Computed values

* Ag3MgF6 (P21/c, monoclinic), (001) surface, Ag-terminated, with F beneath: DFT-r2SCAN outward displacement of the outermost Ag atoms relative to the slab centre -0.38 angstrom
* ScCrS3 (R-3, rhombohedral), (0001) surface, Cr-terminated, with 3 S beneath, from the bulk band edges: DFT-HSE06 electron affinity 6.00 eV